Formula & System & Functional & Remark & Result \\
\hline
In-Ga-Zn oxide (amorphous, 1:1:4 metal atomic ratio) & Zn atom (neighbours O at 1.94 and 1.95 Å; H at 1.75 Å; nearest metal Zn at 2.67 Å; 1.56 Å from the defect) at an O vacancy holding one H (charge -1; as H on metal; the missing O was bonded to 1 In and 2 Zn; nearest metals Zn at 1.6 Å, Zn at 1.8 Å, In at 1.8 Å, In at 2.8 Å and Zn at 2.8 Å) & LAK on r²SCAN geometries & such values missed their lab check; a learned potential made the glass; metals trap two of the electrons, and in HSE06 such forms are almost never as stable as charge +1 & ⁶⁷Zn quadrupole coupling C_Q (eQV_zz/h) 24.7 MHz; η (EFG) 0.42 \\
a-GaZnO (Ga:Zn = 1:2) & Zn atom (bonded to 4 O; 3.56 Å from the defect) at interstitial H (charge +1; as a hydroxyl; nearest metals Zn at 2.2 Å, Ga at 2.5 Å, Zn at 2.5 Å, Zn at 2.9 Å and Ga at 3.0 Å) & HSE06 on r²SCAN geometries & such values missed their lab check; a learned potential made the glass; the sign means little, as η is near 1 & ⁶⁷Zn quadrupole coupling C_Q (eQV_zz/h) -20.2 MHz \\